First-principles data

Calculations on the point defect Ga_P in zinc blende indium(III) phosphide (charge 0, spin 1, about C3v symmetry, nucleus: P with 4 In at 2.53 to 2.56 Å, 4.34 Å from the atom with the most spin, mean of 3 alike) with hybrid DFT (HSE06) (remark: the ground state is unsure; the isotropic part lacks core polarization) yield an isotropic component of the phosphorus-31 hyperfine tensor of 7.50 MHz and a ³¹P dipolar HFC A_dip (A∥ = A_iso + 2A_dip) of 5.16 MHz.

With hybrid DFT (HSE06), we obtain for the point defect Ga_P in 3C-gallium(III) phosphide (charge +1, spin 3/2, about Td symmetry, nucleus: P with 4 Ga at 2.35 to 2.36 Å, 7.72 Å from the atom with the most spin, mean of 12 alike) (remark: the ground state is unsure; the isotropic part lacks core polarization) an isotropic component of the phosphorus-31 hyperfine tensor of 6.70 MHz and a ³¹P dipolar HFC A_dip (A∥ = A_iso + 2A_dip) of 1.90 MHz.